First-principles data

r²SCAN+rVV10 gives the band of the O-H stretch of hydrogen-bonded OH bonded to two Hf (the higher in wavenumber of 2 such; one mode per cell) at the reacting site after the step O-H* + O-HfCl3* → (O)2HfCl2* + HCl (earlier: HfCl4 binds at O-H and loses Cl as HCl; one surface proton had also moved) on hydroxylated monoclinic HfO2(001), with 7.6 bridging OH per nm² (1.1 nm² cell) (remark: such values missed their lab check in r2SCAN+rVV10; the product may have lower forms; rough for a hydrogen-bonded group) an anharmonic vibrational frequency in the Morse approximation of 3108 cm-1.
r²SCAN+rVV10 predicts that the band of the antisymmetric N-H stretch of weakly hydrogen-bonded NH2 bonded to Si (one mode per cell) at the reacting site after the step N-H* + Si(nPr)(OMe)3 → N-Si(nPr)(OMe)2* + MeOH on NH2/NH-terminated β-Si3N4(0001) (6.0 NH2 nm⁻², 6.0 NH nm⁻²) (computational cell 1.5 nm² in area) (remark: such values missed their lab check in r2SCAN+rVV10; the product may have lower forms; rough for a hydrogen-bonded group) has an anharmonic vibrational frequency in the Morse approximation of 3435 cm-1.
r²SCAN+rVV10 gives the band of the O-H stretch of weakly hydrogen-bonded OH bonded to Si (the higher in wavenumber of 2 such; 2 modes per cell) at the reacting site before the step O-H* + SiH3(NiPr2) → O-SiH3* + HNiPr2 on α-cristobalite SiO2(101) with 4.9 single silanols per nm² (1.6 nm² cell) (remark: such values missed their lab check in r2SCAN+rVV10; rough for a hydrogen-bonded group) an anharmonic vibrational frequency in the Morse approximation of 3582 cm-1.
r²SCAN+rVV10 predicts that the band of the symmetric N-H stretch of weakly hydrogen-bonded NH2 bonded to two Mo (one mode per cell) at the reacting site after the step NH3 → NH2* + H* (NH3 dissociates at a bond to H) on Mo(110) bearing 0.5 ML O at threefold hollow sites in a (2×1) arrangement (computational cell 1.1 nm² in area) (remark: such values missed their lab check in r2SCAN+rVV10; the product may have lower forms; rough for a hydrogen-bonded group) has an anharmonic vibrational frequency in the Morse approximation of 3214 cm-1.
r²SCAN+rVV10 predicts that the band of the O-H stretch of weakly hydrogen-bonded OH bonded to Hf and three Mg (the lower in wavenumber of 2 such; one mode per cell) at the reacting site after the step O-H* + Hf(NMe2)4 → O-Hf(NMe2)3* + HNMe2 on hydroxylated MgO(111), with 13.1 bridging OH per nm² (computational cell 0.9 nm² in area) (remark: such values missed their lab check in r2SCAN+rVV10; the product may have lower forms; rough for a hydrogen-bonded group) has an anharmonic vibrational frequency in the Morse approximation of 3536 cm-1.
r²SCAN+rVV10 gives the band of the O-H stretch of hydrogen-bonded OH bonded to Al, Ga and In (one mode per cell) at the reacting site after the step O-H* + O-AlMe2* → (O)2AlMe* + CH4 (earlier: AlMe3 monomer binds at O-H and loses Me as CH4) on amorphous InGaZnO4 with 6.9 OH per nm² (1.2 nm² cell) (remark: such values missed their lab check in r2SCAN+rVV10; one small patch, and a learned potential made the glass; noisy force constants; the product may have lower forms; rough for a hydrogen-bonded group) an anharmonic vibrational frequency in the Morse approximation of 2865 cm-1.
r²SCAN+rVV10 predicts that the band of the O-H stretch of hydrogen-bonded OH bonded to Hf and Si (the lower in wavenumber of 2 such; one mode per cell) at the reacting site after the step O-H* + Hf(NMe2)4 → O-Hf(NMe2)3* + HNMe2 on OH-terminated 4H-SiC(0001) (one OH per surface Si atom) (computational cell 1.0 nm² in area) (remark: an idealized termination; the product may have lower forms; rough for a hydrogen-bonded group) has an anharmonic vibrational frequency in the Morse approximation of 3214 cm-1.
r²SCAN+rVV10 predicts that the band of the O-H stretch of weakly hydrogen-bonded OH bonded to two Ir (one mode per cell) at the reacting site after the step Ru(EtCp)2 → C14H17Ru* + H* (Ru(EtCp)2 dissociates at a C-H bond of an ethyl's CH3) on Ir(111) + 1/4 ML O (fcc hollows, 2×2) (computational cell 1.0 nm² in area) (remark: such values missed their lab check in r2SCAN+rVV10; the product may have lower forms; rough for a hydrogen-bonded group) has an anharmonic vibrational frequency in the Morse approximation of 3421 cm-1.